Simulation summary

## orthorhombic La3CaO4Se3 (Amm2, orthorhombic)
r²SCAN results
calculated density: 5.48 g cm⁻³
E_hull (compound itself excluded from the hull): 43 meV per atom
cohesion energy: 5.88 eV atom⁻¹
DOS at the Fermi level: 0.13 per eV per atom

## orthorhombic TlCa6Li2 (Fmmm, orthorhombic)
r²SCAN results
calculated density: 2.47 g cm⁻³
E_hull (compound itself excluded from the hull): 22 meV per atom
cohesion energy: 2.12 eV atom⁻¹
DOS at the Fermi level: 0.70 per eV per atom

## RuOs (P-6m2)
r²SCAN results
calculated density: 17.59 g cm⁻³
E_hull (compound itself excluded from the hull): 3 meV per atom
cohesion energy: 7.22 eV atom⁻¹
DOS at the Fermi level: 0.67 per eV per atom

## monoclinic HfTe3 (P21/m, monoclinic)
vdW-DF-cx results
calculated density: 8.32 g cm⁻³
E_hull (compound itself excluded from the hull): -15 meV per atom
DOS at the Fermi level: 0.33 per eV per atom

## BiMn2O6 (P-31m)
r²SCAN+rVV10 results
calculated density: 6.96 g cm⁻³
E_hull (compound itself excluded from the hull): 3 meV per atom
cohesion energy: 4.76 eV atom⁻¹
DOS at the Fermi level: 0.10 per eV per atom

## In2SbP (P-4m2)
r²SCAN+rVV10 results
calculated density: 5.32 g cm⁻³
E_hull (compound itself excluded from the hull): 51 meV per atom
cohesion energy: 3.13 eV atom⁻¹

## Hf5N4 (P-3m1), no spin
r²SCAN results
calculated density: 13.61 g cm⁻³
cohesion energy: 7.39 eV atom⁻¹
DOS at the Fermi level: 0.307 per eV per atom

## orthorhombic Al2Ni5Fe (Cmmm, orthorhombic)
r²SCAN results
calculated density: 7.45 g cm⁻³
E_hull (compound itself excluded from the hull): 20 meV per atom
cohesion energy: 4.78 eV atom⁻¹
DOS at the Fermi level: 0.44 per eV per atom